Simulation summary

| Formula | Symmetry | System | Method | Remark | Result |
|---|---|---|---|---|---|
| gaseous MoCl5(NMe3) | - | name: pentachloro(trimethylamine)molybdenum | binary-encounter-Bethe (BEB) theory on Hartree-Fock orbitals with an ωB97M-V threshold | not checked against measurements; its ionization threshold is unsure | electron-impact ionization rate constant (Maxwellian EEDF, Te = 2 eV) 4.4e-16 m³/s; electron-impact ionization rate constant (Maxwellian EEDF, Te = 3 eV) 4.3e-15 m³/s; electron-impact ionization rate constant (Maxwellian EEDF, Te = 5 eV) 3.2e-14 m³/s |
| wurtzite AlN | P63mc | Sc on Al's site next to interstitial N, charge 0, Cs symmetry, local vibrational mode: the only one, mainly a stretch of N-N | DFT (r2SCAN) | - | harmonic wavenumber 1312 cm⁻¹; localised-mode wavenumber in the harmonic approximation for ¹⁵N rather than ¹⁴N on the defect's N site 1291 cm⁻¹; harmonic LVM frequency (¹⁵N instead of ¹⁴N on one atom 1.35 Å away from the defect nitrogen) 1290 cm⁻¹ |
| aqueous species Cu(C7H6N2)(H2O)5²⁺ | - | octahedral, doublet, ligand bound by 1 ring N, protonated at ring N; ligand, in any protonation state: benzimidazole | B3LYP-D4/C-PCM with 12 explicit outer waters | - | average distance between Cu and the coordinating ring N of the ligand 1.997 angstrom; mean bond length ⟨Cu–Ow⟩ 2.190 angstrom; nHB donated to outer-shell waters 10; nHB accepted from outer-shell waters 3 |
| bixbyite In2O3 | Ia-3 | Sn on In's site next to a vacancy of O, on the In site with 6 O neighbours at a mean 2.19 Å, net spin 0 μB at charge +3 and 1 μB at charge +2 | DFT (r2SCAN) | one charge is never the lowest (negative U); the pair isn't bound at some charges; from an extrapolated curve; such barriers missed their lab check, and real ones can be far lower | classical barrier for electron capture at charge state +3 (configuration-coordinate diagram) 0.00 eV; Marcus barrier for electron capture in charge state +3 0.01 eV |
| the transition state for diffusion of Si into the Al-terminated γ-TiAl(110) surface | - | indices of the four-atom cell, 1.5 Si atoms/nm², between its most stable site on the surface and that up to 2.15 Å deep | rev-vdW-DF2 | a whole plane shifted sideways, so it may depend on the slab's size; the saddle leads to a state with a displaced host atom | height h of Si above the top atoms of the bare surface -2.12 angstrom; shortest Si–Al distance 2.32 angstrom; shortest Si–Ti distance 2.37 angstrom; Bader charge of the silicon atom -2.19 e |
| monoclinic hafnia | - | (In_Hf–Sc_Hf) defect complex, charge -1, spin 1/2, about C1 symmetry, nucleus: O with 1 Hf at 2.10 Å, 1 Sc at 2.10 Å, 1 In at 2.40 Å and 1 O at 2.40 Å, with the most spin | hybrid DFT (HSE06) | a lower, rearranged state exists | ¹⁷O A-tensor eigenvalue of smallest magnitude 62.6 MHz; ¹⁷O A-tensor eigenvalue of intermediate magnitude 64.0 MHz; largest-magnitude principal value of the ¹⁷O hyperfine tensor -264 MHz; core spin-polarisation contribution to A_iso(¹⁷O) 93.2 MHz |
| the reaction CCCH2CH2C(O)O* + O* → CCCH2CHC(O)O* + OH* on Ir(100) | - | - | harmonic transition-state theory on RPBE//rev-vdW-DF2 | the barrier may be too low, as DFT didn't follow the whole path | log10 k_fwd (s⁻¹ per site, unit coverages) at 200 °C -3.3; log10 k_fwd (s⁻¹ per site, unit coverages) at 300 °C -0.6; log10 k_fwd (s⁻¹ per site, unit coverages) at 400 °C 1.3; log10 of the reverse reaction rate per site in s⁻¹ at unit coverages and 300 °C 2.9 |
| c(4×4)β reconstruction of clean GaAs(001) | - | reaction H2Se(g) → SeH* + H* (dissociative adsorption) at the two atoms of one dimer (bare As and bare As), dimer located midway along its block, lateral cell area 1.28 nm² | r2SCAN+rVV10 | - | d(Se–As) at the TS (bond formed) 2.83 angstrom; d(H–As) at the TS (bond formed) 1.57 angstrom; TS bond length of the Se–H bond that is cleaved 2.24 angstrom; νi(TS), lower bound 462 cm⁻¹ |
| pristine platinum (111) substrate | - | surface Pt atom (bonded to 9 Pt, and to Cl of the adsorbate; level with the adsorbate-free surface's top heavy atom; one of 6 alike) beside the adsorbed product of the step SiH2Cl* → SiH2* + Cl* (earlier: SiH2Cl2 dissociates at its bond to Cl), adsorbed at a surface density of 0.94 × 10¹⁴ per cm² | PBEsol ΔSCF on r2SCAN+rVV10 geometries | its lab check passed, but had no case like this; the program warned about the relaxation's electronic state; the product may have lower forms | binding energy of the Pt 4f7/2 photoemission line (zero at the Fermi level, calibrated using one measured line) 70.95 eV; ΔEB(Pt 4f7/2) relative to the substrate line -0.11 eV |
| ScF3(100) at its fivefold site | - | reaction Sc(PEt3)2* + 3 F* → Sc vacancy + ScF3(PEt3)2(g) at a top Sc atom (originally bonded to 5 F), 1.62 nm² cell | ωB97M-V//r2SCAN+rVV10 | not checked against measurements; a state may be metastable; includes a rearrangement of the surface; the vacancy's form may be peculiar to r2SCAN+rVV10 | etch product desorption energy 4.55 eV |
| Si dangling bond with three Si back-bonds in the presence of added O, near the nitrided SiO2/Si(001) interface | - | 1.4 Å deep in Si, measured from interface 1 | hybrid DFT (HSE06) | one site in one model; the site was built around H, so may be tight; a lower structure may be missing; the passivant also bonds to other atoms; not checked against measurements | O binding energy at fixed charge state q = -1 (free-atom reference, positive = bound) 5.96 eV; dissociation energy to release a free O atom with the Fermi level at the CBM of Si (positive if bound) 5.96 eV |
| intermediate IM2 in the Ti-O bond-breaking reaction of HF2⁻(aq) with the TiO2 model cluster Ti(OH)F2-OTi(OH)3 | - | 3 further explicit waters, etchant at 1 mol/L, a path on which the metal first binds the new group; at this point: with the bond whole and a new group other than water on the metal | B3LYP-D4/C-PCM | - | Ti-O bond distance (bond to the leaving group) 1.743 angstrom |